DFT results

Q: What does TASK give for InSiTe$_2$S (C2, no. 5) (at a pressure of 0.5 GPa)?
A: The theoretical smallest direct gap is 1.526 eV.

Task: estimate the TPSS result for InAl$_2$B$_2$N$_5$ (Imm2, no. 44) (uniaxial strain ∥ [001]: +3%).
Answer: theoretical smallest direct gap 2.052 eV